AsLaO4 [I41/amd], temperature: 300
functional: Boltzmann equation in PET-MAD, on a structure that the potential relaxed and DFT didn't
share of the lattice thermal conductivity that is tunnelling between modes at 300 K by the Boltzmann equation in a learned potential: 3.83 %
share of the heat-carrying phonons' scattering that is by four-phonon collisions at 300 K by the Boltzmann equation in a learned potential: 6.2 %
free path beyond which half of the heat is carried at 300 K by the Boltzmann equation in a learned potential: 32.4 nm
lattice thermal conductivity along a at 300 K by the Boltzmann equation in a learned potential: 7.18 W/(m K)
lattice thermal conductivity along b at 300 K by the Boltzmann equation in a learned potential: 7.18 W/(m K)
lattice thermal conductivity along c at 300 K by the Boltzmann equation in a learned potential: 11.59 W/(m K)

AsPSrTh [P21/c], temperature: 300, grain: 50
functional: Boltzmann equation in PET-MAD, on a structure that the potential relaxed and DFT didn't
share of the lattice thermal conductivity that is tunnelling between modes at 300 K by the Boltzmann equation in a learned potential: 4.01 %
share of the heat-carrying phonons' scattering that is by four-phonon collisions at 300 K by the Boltzmann equation in a learned potential: 7.0 %
free path beyond which half of the heat is carried at 300 K by the Boltzmann equation in a learned potential: 51.1 nm
lattice thermal conductivity along a at 300 K by the Boltzmann equation in a learned potential: 4.20 W/(m K)
lattice thermal conductivity along b at 300 K by the Boltzmann equation in a learned potential: 4.67 W/(m K)
lattice thermal conductivity along c at 300 K by the Boltzmann equation in a learned potential: 4.31 W/(m K)